{"compound": "Sn2AuNi2(11-20)", "space_group": "P3m1, trigonal", "system": "6.4 Å film", "method": "DFT-LDA", "calculated band gap [eV]": 0.00}